Within GGA-PBEsol, orthorhombic Pb$_{3}$TeO$_{4}$I$_{2}$ (space group Amm2) (remark: doubtful) is found to have a hole mass (harmonic mean over directions) of 1.232 m_e.

Co3Ag2Cu (space group C2/m) was studied in GGA-PBEsol (remark: without LO-TO splitting), where its highest zone-center phonon equals 258 cm-1.

Within r²SCAN, rhombohedral SnSc$_{2}$N (space group R$\bar{3}$m) is found to have a volume of 17 Å³/atom.

Within r²SCAN, HfZrRu2As2 (space group P-4m2) is found to have a density of states within about 0.2 eV of the Fermi level of 1.112 states/eV per atom.

CsSnBr3 (space group I4/mcm) was studied in GGA-PBEsol, where its volume equals 38 Å³/atom.

Within r²SCAN, rhombohedral SnPb$_{3}$STe$_{3}$ (space group R3m) (uniaxially strained by -2% along [0001]) is found to have a volume of 32 Å³/atom.

monoclinic H$_{4}$SnP$_{2}$F$_{2}$ (space group C2/m) (biaxially strained by -2% in the (001) plane) was studied in DD-PBE0, where its theoretical smallest direct gap equals 3.207 eV.

triclinic SbBr$_{3}$ (antimony tribromide) (space group P$\bar{1}$) (P = 3 GPa) was studied in HSE06+D3(BJ), where its lowest optical phonon at the zone centre (negative if imaginary) equals -44.18 cm⁻¹.

Within GGA-PBEsol, Lu4Ti2MgZnN2 (space group I4/mmm) is found to have a volume of 18 Å³/atom.

trigonal Nb$_{3}$TaC$_{2}$Sb$_{2}$ (space group P3m1) was studied in WC, where its density of states within about 0.2 eV of the Fermi level equals 0.532 states/eV per atom.

Within LDA, tetragonal Al$_{4}$GaP$_{2}$As$_{3}$ (space group I$\bar{4}$m2) (uniaxially strained by -1.5% along [110]) is found to have a theoretical smallest direct gap of 1.461 eV.

Experiment gives unstrained WS2 (layer-type, P63/mmc) a band gap of 1.35 eV. 2H-WS2 (space group P63/mmc) (+2.4% shear strain between [0001] and [11-20]) was studied in GFN1-xTB (tight binding) (remark: doubtful: it relaxed to a cell whose proportions differ from the given one's by over 8%), where its theoretical band gap equals 1.8 eV.